Calculated properties

| compound | symmetry | system | functional | remark | result |
|---|---|---|---|---|---|
| cubic Cu | No. 225 | Mn_Cu + N_i defect complex, 108-site supercell, 1.85 Å apart, sharing 4 host neighbours, N beside 5 Cu | PBEsol on rescaled r2SCAN geometries | not checked against measurements | E_b (positive if bound) 0.801 eV |
| Al | Fm-3m | Mn-Mn pair (Mn on Al's site), 108-site supercell, 2.86 Å apart, on lattice sites 2.82 Å apart, sharing 4 host neighbours, parallel moments | r²SCAN | this method missed its lab check on indium's pairs in Cu and Ag; may not be converged with the k-mesh | E_b (positive if bound) -0.028 eV |
| one Ni atom on free-standing monolayer 1H-MoSe2 with a vacancy of one Mo and three of its Se neighbours (cut from the upper face) | - | - | rev-vdW-DF2 on r2SCAN+rVV10 geometries | the same calculation in r2SCAN+rVV10 missed its lab check | binding energy at the most stable site, relative to the free atom (positive = bound) 5.10 eV; ΔE at the most stable site, relative to an adatom on the defect-free sheet -2.09 eV |